Calculated properties

transition-state theory on optB88-vdW//r2SCAN+rVV10 predicts that MoCl5 adsorbed on a full inhibitor layer of 3-hexyne (bound by hexyne → C6H9* + ½ H2; 2.8 per nm²) on clean TiN(100) (slab cell with a surface area of 1.78 nm²) (remark: not checked against measurements; with estimated vibrations) has a Arrhenius activation energy of molecular desorption (400 °C) of 2.21 eV, a log10 of the rate constant of molecular desorption in s⁻¹ (250 °C) of -2.1, a log10 of the rate constant of molecular desorption in s⁻¹ (400 °C) of 2.7 and a log10 of the rate constant of molecular desorption in s⁻¹ (550 °C) of 5.7.
transition-state theory on optB88-vdW//r2SCAN+rVV10 predicts that MoCl5 adsorbed on β-Si3N4(0001) surface terminated with 6.0 OH nm⁻² and 6.0 NH nm⁻² (slab cell with a surface area of 1.50 nm²) (remark: not checked against measurements; includes a surface proton's move; the slab has a lower form) has a Arrhenius activation energy of molecular desorption (250 °C) of 1.54 eV, a log10 of the rate constant of molecular desorption in s⁻¹ (150 °C) of -0.5, a log10 of the rate constant of molecular desorption in s⁻¹ (250 °C) of 3.1, a log10 of the rate constant of molecular desorption in s⁻¹ (350 °C) of 5.4 and a log10 of the rate constant of molecular desorption in s⁻¹ (450 °C) of 7.1.
transition-state theory on rev-vdW-DF2//r2SCAN+rVV10 gives aniline adsorbed on a-HfO2 with an OH site density of 6.7 sites/nm² (slab cell with a surface area of 1.19 nm²) (remark: not checked against measurements; one patch of a glass that a learned potential made) a Arrhenius activation energy of molecular desorption (250 °C) of 1.06 eV, a log10 of the rate constant of molecular desorption in s⁻¹ (150 °C) of 5.7, a log10 of the rate constant of molecular desorption in s⁻¹ (250 °C) of 8.1, a log10 of the rate constant of molecular desorption in s⁻¹ (350 °C) of 9.7 and a log10 of the rate constant of molecular desorption in s⁻¹ (450 °C) of 10.9.
transition-state theory on HSE06-D3(BJ)//r2SCAN+rVV10 gives bis(ethylcyclopentadienyl)ruthenium adsorbed on a full inhibitor layer of 2,2,6,6-tetramethyl-3,5-heptanedione (enol) (bound by Hthd + OH* → C11H19O2* + H2O; 1.4 per nm²), less one molecule per cell, on a-SiO2 with an OH site density of 4.1 sites/nm² (slab cell with a surface area of 1.45 nm²) (remark: not checked against measurements; one patch of a glass that a learned potential made; the slab has a lower form; with estimated vibrations) a Arrhenius activation energy of molecular desorption (250 °C) of 0.97 eV, a log10 of the rate constant of molecular desorption in s⁻¹ (150 °C) of 6.7, a log10 of the rate constant of molecular desorption in s⁻¹ (250 °C) of 8.9 and a log10 of the rate constant of molecular desorption in s⁻¹ (350 °C) of 10.4.
transition-state theory on rev-vdW-DF2//r2SCAN+rVV10 gives MoO2Cl2 adsorbed on a full inhibitor layer of butylphosphonic acid (bound by BuPO3H2 → PC4H10O3* + ½ H2; 5.4 per nm²), less one molecule per cell, on bare (110) face of tungsten (slab cell with a surface area of 1.48 nm²) (remark: not checked against measurements; it binds more strongly between the inhibitors; the adsorbed precursor is ionized, so this holds only at about one per cell; the reference layer relaxed to a lower form; with estimated vibrations) a Arrhenius activation energy of molecular desorption (400 °C) of 1.01 eV, a log10 of the rate constant of molecular desorption in s⁻¹ (250 °C) of 6.6, a log10 of the rate constant of molecular desorption in s⁻¹ (400 °C) of 8.8 and a log10 of the rate constant of molecular desorption in s⁻¹ (550 °C) of 10.2.
transition-state theory on rev-vdW-DF2//r2SCAN+rVV10 gives 3-hexyne adsorbed on wz-CoO(0001) with 5.7 bridging OH nm⁻², as a model of the native oxide on cobalt (slab cell with a surface area of 1.40 nm²) (remark: not checked against measurements; this method nearly closes the oxide's gap) a Arrhenius activation energy of molecular desorption (250 °C) of 0.45 eV, a log10 of the rate constant of molecular desorption in s⁻¹ (150 °C) of 11.5 and a log10 of the rate constant of molecular desorption in s⁻¹ (250 °C) of 12.5.
transition-state theory on r2SCAN+rVV10 gives tetrakis(dimethylamido)hafnium adsorbed on Ru(0001)-(2×2)-O (0.25 ML, hcp sites) (slab cell with a surface area of 1.01 nm²) (remark: not checked against measurements; crowded by its periodic images) a Arrhenius activation energy of molecular desorption (250 °C) of 3.08 eV, a log10 of the prefactor of molecular desorption in s⁻¹ (250 °C) of 23.8, a log10 of the rate constant of molecular desorption in s⁻¹ (150 °C) of -12.9, a log10 of the rate constant of molecular desorption in s⁻¹ (250 °C) of -5.9, a log10 of the rate constant of molecular desorption in s⁻¹ (350 °C) of -1.1 and a log10 of the rate constant of molecular desorption in s⁻¹ (450 °C) of 2.3.
transition-state theory on optB88-vdW//r2SCAN+rVV10 predicts that MoO2Br2 adsorbed on bare (0001) face of cobalt (slab cell with a surface area of 0.84 nm²) (remark: not checked against measurements; the adsorbed molecule has a nearly broken bond) has a Arrhenius activation energy of molecular desorption (250 °C) of 2.45 eV, a log10 of the rate constant of molecular desorption in s⁻¹ (150 °C) of -11.8, a log10 of the rate constant of molecular desorption in s⁻¹ (250 °C) of -6.2, a log10 of the rate constant of molecular desorption in s⁻¹ (350 °C) of -2.4 and a log10 of the rate constant of molecular desorption in s⁻¹ (450 °C) of 0.3.
transition-state theory on optB88-vdW//r2SCAN+rVV10 gives (cyclopentadienyl)tris(dimethylamido)hafnium adsorbed on a full inhibitor layer of pyridine (bound by pyridine → C5H4N* + ½ H2; 4.7 per nm²), less one molecule per cell, on bare Cu(111) (1.48 nm² cell) (remark: not checked against measurements; with estimated vibrations) a Arrhenius activation energy of molecular desorption (250 °C) of 1.00 eV, a log10 of the rate constant of molecular desorption in s⁻¹ (150 °C) of 7.2, a log10 of the rate constant of molecular desorption in s⁻¹ (250 °C) of 9.5 and a log10 of the rate constant of molecular desorption in s⁻¹ (350 °C) of 11.0.
transition-state theory on optB88-vdW//r2SCAN+rVV10 predicts that trichloro(cyclopentadienyl)hafnium adsorbed on a-Al2O3 with an OH site density of 7.2 sites/nm² (slab cell with a surface area of 1.11 nm²) (remark: not checked against measurements; includes a surface proton's move; one patch of a glass that a learned potential made; the slab has a lower form) has a Arrhenius activation energy of molecular desorption (250 °C) of 1.71 eV, a log10 of the rate constant of molecular desorption in s⁻¹ (150 °C) of -1.4, a log10 of the rate constant of molecular desorption in s⁻¹ (250 °C) of 2.5, a log10 of the rate constant of molecular desorption in s⁻¹ (350 °C) of 5.1 and a log10 of the rate constant of molecular desorption in s⁻¹ (450 °C) of 7.0.
transition-state theory on optB88-vdW//r2SCAN+rVV10 gives pyrrole adsorbed on bare Mo(110) (1.12 nm² cell) (remark: not checked against measurements) a Arrhenius activation energy of molecular desorption (250 °C) of 2.11 eV, a log10 of the rate constant of molecular desorption in s⁻¹ (150 °C) of -6.7, a log10 of the rate constant of molecular desorption in s⁻¹ (250 °C) of -1.9, a log10 of the rate constant of molecular desorption in s⁻¹ (350 °C) of 1.4 and a log10 of the rate constant of molecular desorption in s⁻¹ (450 °C) of 3.7.